compound; space group; method; result
rhombohedral SrHfBi2; R-3m, No. 166; r²SCAN+rVV10; "reflectance at 450 nm 39 %; reflectance at 550 nm 33 %; reflectance at 633 nm 42 %; reflectance at 650 nm 46 %"
tetragonal ScCu4P2; P4_2/mnm, No. 136; r2SCAN; "shear elastic modulus 62.0 GPa; elastic modulus (E) 162 GPa; negative ratio of transverse to axial strain 0.31; mass per unit volume 6.47 g/cm³; modulus of hydrostatic compression 140 GPa; A^U 0.05"